Calculated properties

formula	case	method	remark	Franck–Condon relaxation energy in charge state +2 after a vertical transition from charge state +1 [eV]	Huang–Rhys factor in charge state +2, starting from the geometry of charge state +1	effective phonon energy ħΩ in charge state +2, along the +2/+1 configuration coordinate [meV]	Franck–Condon relaxation energy in charge state +1 after a vertical transition from charge state +2 [eV]	Huang–Rhys factor in charge state +1, starting from the geometry of charge state +2	effective phonon energy ħΩ in charge state +1, along the +2/+1 configuration coordinate [meV]
m-hafnium oxide	point defect W_{Hf}, M_tot = 0 μ_B at q = +2, M_tot = 1 μ_B at q = +1	HISS	such values missed their lab check	0.98	18	49	1.02	19	49